compound & symmetry & case & experiment & method & remark & surface energy [J/m2] \\
\hline
Mg$_2$Zn$_2$Se$_3$Te(010) surface & Cm & t$_{film}$ = 8.3 Å & - & r²SCAN & - & 0.4 \\
Rb-Li-Ac-Bi compound RbLi2AcBi2 & No. 164 & (11-20) facet, t_film = 7.3 Å & - & GGA-PBEsol & - & 0.6 \\
Zr$_2$Ti$_2$C$_3$N(11$\bar{2}$0) surface & R$\bar{3}$m & t$_{film}$ = 6.3 Å & - & GGA-PBEsol & - & 3.2 \\
CaPtAs(11$\bar{2}$0) surface & P$\bar{6}$m2 & t$_{film}$ = 8.4 Å & - & GGA-PBEsol & - & 1.2 \\
Fe$_2$NiAs(100) surface & I$\bar{4}$ & t$_{film}$ = 9.1 Å & - & GGA-PBEsol & - & 1.8 \\
Bi$_3$InSe$_6$(010) surface & P2$_1$/m & t$_{film}$ = 4.1 Å & - & r²SCAN & doubtful: it includes the strain energy of another functional's geometry & 0.2 \\
V2Pt & I4/mmm & (101) surface, 12.9 Å film & - & r²SCAN & - & 2.6 \\
CdZrF6 & Fm-3m & (001) surface, 12.7 Å film & - & GGA-PBEsol & - & 0.3 \\
NaAgF$_2$(100) surface & C2/m & t$_{film}$ = 5.4 Å & - & LDA & doubtful: it includes the strain energy of another functional's geometry & 0.3 \\
MoCoNi$_2$Si$_5$(100) surface & Imm2 & t$_{film}$ = 7.6 Å & - & MS1 & doubtful: it includes the strain energy of another functional's geometry & 1.6 \\
Mg$_2$Zn$_3$S$_4$Te(11$\bar{2}$0) surface & R3m & t$_{film}$ = 3.9 Å & - & r²SCAN+rVV10 & doubtful: it includes the strain energy of another functional's geometry & 0.4 \\
Mo$_3$RuCo$_2$Si$_3$(11$\bar{2}$0) surface & P3m1 & t$_{film}$ = 7.9 Å & - & r²SCAN & - & 2.3 \\
CsRb$_4$F$_5$(100) surface & C2/m & t$_{film}$ = 5.8 Å & - & PET-MAD-S 1.6 (machine-learned potential) & - & 0.5 \\
Co(0001) surface & P6/mmm & t$_{film}$ = 10.4 Å & Co (Fm-3m): mean surface energy 1.95 J/m² (solid at melting point) & GGA-PBEsol & - & 2.6 \\
InAl$_3$P$_2$As$_2$(11$\bar{2}$0) surface & R3m & t$_{film}$ = 10.0 Å & - & vdW-DF3-opt1 & doubtful: it includes the strain energy of another functional's geometry & 0.9 \\
HfZr4CN4 & Imm2 & (010) surface, 4.6 Å film & - & PET-OMAD-S (machine-learned potential) & - & 1.5 \\
SrCo$_2$GeN(100) surface & Cmcm & t$_{film}$ = 5.8 Å & - & PET-OMat-S (machine-learned potential) & - & 1.3 \\
NiNbO$_4$(001) surface & C2/m & t$_{film}$ = 12.2 Å & - & HSE & doubtful: it includes the strain energy of another functional's geometry & -0.2 \\
Ga$_2$SbS$_4$(100) surface & I4/m & t$_{film}$ = 3.6 Å & - & AM05 & doubtful: it includes the strain energy of another functional's geometry & 0.4 \\
CaNi$_4$Sb$_2$(100) surface & P4$_2$/mnm & t$_{film}$ = 7.5 Å & - & GGA-PBEsol & - & 1.2 \\
C40 TiSi$_2$(0001) surface & P6$_2$22 & t$_{film}$ = 6.5 Å & - & PET-OMAD-S (machine-learned potential) & - & 2.0 \\
BaLa$_2$O$_2$(100) surface & I4/mmm & t$_{film}$ = 8.3 Å & - & GGA-PBEsol & - & 0.6 \\
Cd$_4$SSe$_2$Te(100) surface & I$\bar{4}$2m & t$_{film}$ = 9.2 Å & - & r²SCAN & doubtful: the cell's symmetry or starting geometry may have kept it from a lower structure & 0.7 \\
MnFe6Ge6 & P6/mmm & (10-11) surface, 11.3 Å film & - & GGA-PBEsol & - & 1.7 \\
TiZnGa(11$\bar{2}$0) surface & P6$_3$/mmc & t$_{film}$ = 8.4 Å & - & r²SCAN & - & 1.5 \\
SnGe$_4$Se$_4$Te(11$\bar{2}$0) surface & R3m & t$_{film}$ = 6.0 Å & - & r²SCAN & - & 0.3 \\
RuPt$_8$(110) surface & I4/mmm & t$_{film}$ = 5.9 Å & - & PET-OMAD-S (machine-learned potential) & - & 2.0 \\
Mg4Pd3Au & R-3m & (11-20) surface, 11.2 Å film & - & GAM & doubtful: it includes the strain energy of another functional's geometry & 1.1 \\
Cs$_2$SnBrI$_3$(100) surface & Immm & t$_{film}$ = 8.6 Å & - & HISS & doubtful: it includes the strain energy of another functional's geometry & 0.1 \\
CaZnGe(11$\bar{2}$0) surface & P6$_3$/mmc & t$_{film}$ = 6.4 Å & - & SevenNet-0 (machine-learned potential) & - & 0.8 \\
Mn2Bi3 & R-3c & (10-11) surface, 8.5 Å film & - & HSE12 & doubtful: it includes the strain energy of another functional's geometry & 0.3 \\
HfW$_2$RuO$_8$(010) surface & Cmm2 & t$_{film}$ = 3.4 Å & - & GGA-PBEsol & - & 1.1 \\